Computed values

Formula	Space group	Case	Method	Remark	Result	measured
orthorhombic Nb$_2$O$_5$	Pmmn, No. 59	-	r2SCAN+D3(BJ)	-	electron effective mass 0.67 mₑ	Nb2O5 (α): electron mass 4 m_e (oxygen-deficient, n-type, Seebeck effect)
tetragonal Sr$_2$Au$_4$ZnGe$_3$	P$\bar{4}$m2, No. 115	neutral Ge vacancy (5-fold site), supercell of 30 atoms	r²SCAN	-	near-Fermi-level density of states (DOS, window half-width ≈ 0.4 eV) 0.384 states/eV per atom	-
tetragonal SrHfPt(1 0 0) slab	P4/nmm, No. 129	d$_{slab}$ = 11.7 Å	r²SCAN	-	surface energy σ 1.20 J/m^2	-
Cu2ZnSiSe2Te2	Fmm2	-	HSE06	-	calculated widest gap in the density of states around E$_F$ 1.015 eV; calculated occupied-unoccupied gap 1.015 eV	-
orthorhombic BeZnS$_2$(0 1 0) slab	Pmn2$_1$, No. 31	d$_{slab}$ = 21.7 Å	WC	-	EA 3.19 eV	-
monoclinic HfZr$_2$Se$_3$Te$_3$	Cm, No. 8	sheet, 2-layer stack	rVV10	-	cleavage energy 0.41 J/m^2	-
orthorhombic La$_2$YPt$_4$Ga$_3$	C222, No. 21	-	HSEsol	-	near-Fermi-level density of states (DOS, window half-width ≈ 0.4 eV) 0.482 states/eV per atom	-
hexagonal BaTiO3	P63/mmc	Ag substituting for Ti (site 1 of 2), 1 in 6	PBEsol	-	total spin moment m$_s$ of the cell 1 μB; largest on-site spin moment 0.336 μB	-
monoclinic Pb$_2$OClI	C2/m, No. 12	-	r²SCAN	-	lattice parameter a 6.264 Å; cell length b 13.48 Å; c-axis lattice parameter 6.631 Å	-
Bi2O2Se	C2/c	(100) surface, 4.1 Å film	vdW-DF2	doubtful: it includes the strain energy of another functional's geometry	surface energy σ 0.32 J/m^2	-
orthorhombic Ag$_6$ZrSnSe$_8$	Amm2, No. 38	-	MS1	-	near-Fermi-level density of states (DOS, window half-width ≈ 0.4 eV) 0.592 states/eV per atom	-
(100)-oriented orthorhombic BeHgZn3Te5 surface	Imm2	8.5 Å thick film	MACE-MPA-0 (machine-learned potential)	-	surface energy σ 0.18 J/m^2	-